Calculated properties

formula, case, method, remark, result
cation-codoped polar orthorhombic ZrO2 containing Al (3.12% of cation sites) and Ta (3.12% of cation sites), "zero stress, one Zr30AlTaO64 SQS supercell, coherent switching, oxygen moving across the cation planes, Pbcm pathway", HSE06 on r2SCAN+rVV10 geometries, -, computed band gap (at the transition state) 5.19 eV
Ce-alloyed polar Pca2₁ HfO2 with Ce on 6.25% of cation sites, "(111) film, equibiaxial strain +2%, one SQS realization, cell contents Hf30Ce2O64", HSE06 on r2SCAN+rVV10 geometries, not checked against measurements, computed band gap (counting any defect levels) 3.92 eV